Within SevenNet-l3i5 (machine-learned potential), RuCoAg2Al6 (space group P3m1) (under biaxial strain of -1.2% in the (10-10) plane) is found to have a ΔE vs. the undeformed cell of 3.092 meV per atom and an average in-plane stress (tensile positive) of -2.597 GPa.
Mg6GeO8 (space group Fm-3m) (+1.6% biaxial strain in the (001) plane) was studied in MACE-MPA-0 (machine-learned potential), where its ΔE vs. the undeformed cell equals 3.816 meV per atom and its average in-plane stress (tensile positive) equals 3.608 GPa.
Within rev-vdW-DF2, Ge2Ga2Te5 (space group P-3m1) (+1% biaxial strain in the (0001) plane) (remark: doubtful) is found to have a ΔE vs. the undeformed cell of 1.078 meV per atom.
AuRhSe2 (space group P63/mmc) (strained +4.5% in shear between [0001] and [11-20]) was studied in GGA-PBEsol, where its ΔE vs. the undeformed cell equals 1.651 meV per atom and its shear component of the stress tensor equals 0.549 GPa.
Pb3CdSnTe5 (space group R3m) (under biaxial strain of -0.8% in the (0001) plane) was studied in GGA-PBEsol, where its ΔE vs. the undeformed cell equals 0.852 meV per atom and its average in-plane stress (tensile positive) equals -0.517 GPa.
Within SevenNet-l3i5 (machine-learned potential), Sr6TaO8 (space group Fm-3m) (-3% biaxial strain in (001), no Poisson relaxation) is found to have a ΔE vs. the undeformed cell of 18.94 meV per atom and an average in-plane stress (tensile positive) of -6.098 GPa.
Within MACE-MPA-0 (machine-learned potential), ordered Hf0.5Zr0.5V3Ge2 (space group Amm2) (under biaxial strain of -1.2% in the (001) plane) is found to have a ΔE vs. the undeformed cell of 3.475 meV per atom and an average in-plane stress (tensile positive) of -3.136 GPa.
Within PET-OMAD-S (machine-learned potential), Hf3CdC2 (space group P63/mmc) (+2.4% biaxial strain in (11-20), no Poisson relaxation) is found to have a ΔE vs. the undeformed cell of 16.16 meV per atom and an average in-plane stress (tensile positive) of 6.533 GPa.
Within GGA-PBEsol, Ge6Se5Te (space group C2/m) (under biaxial strain of -3% in the (010) plane) is found to have a ΔE vs. the undeformed cell of 18.46 meV per atom and an average in-plane stress (tensile positive) of -4.648 GPa.
orthorhombic TiNiSi (space group Pnma) (-2% uniaxial strain along [100]) was studied in CHGNet 0.3.0 (machine-learned potential), where its ΔE vs. the undeformed cell equals 1.481 meV per atom and its uniaxial normal stress (compression negative) equals -1.712 GPa.
Sc2PdSi2 (space group C2/m) (+2.4% axial strain along [001] at fixed cross-section) was studied in HSE, where its ΔE vs. the undeformed cell equals 6.087 meV per atom and its uniaxial normal stress (compression negative) equals 4.596 GPa.
Within HSE, Sr4AuZn3 (space group Pmm2) (-3% biaxial strain in (001), no Poisson relaxation) (remark: doubtful) is found to have a ΔE vs. the undeformed cell of 11.80 meV per atom.
CdCN2 (space group R-3m) (under biaxial strain of -1.6% in the (0001) plane) was studied in r²SCAN, where its ΔE vs. the undeformed cell equals 3.252 meV per atom and its average in-plane stress (tensile positive) equals -2.240 GPa.
NaAu3ZrTe4 (space group P-42m) (-3.6% biaxial strain in (100), no Poisson relaxation) was studied in r²SCAN, where its ΔE vs. the undeformed cell equals 27.46 meV per atom and its average in-plane stress (tensile positive) equals -4.412 GPa.
Within MACE-MPA-0 (machine-learned potential), Ba4NiBiO8 (space group Cmmm) (+4.5% axial strain along [001] at fixed cross-section) is found to have a ΔE vs. the undeformed cell of 11.52 meV per atom and a uniaxial normal stress (compression negative) of 4.489 GPa.
CuAlSiTe4 (space group I-4) (-3% biaxial strain in (001), no Poisson relaxation) was studied in GGA-PBEsol, where its ΔE vs. the undeformed cell equals 12.94 meV per atom and its average in-plane stress (tensile positive) equals -2.578 GPa.